First-principles data

| compound | space group | theory | remark | energy relative to the composition-weighted average of MoTlO4 and WTlO4 in their Cmmm forms [meV atom⁻¹] |
|---|---|---|---|---|
| orthorhombic MoWTl2O8 | Immm, #71 | LAK | doubtful: it includes the strain energy of another functional's geometry | 17.02 |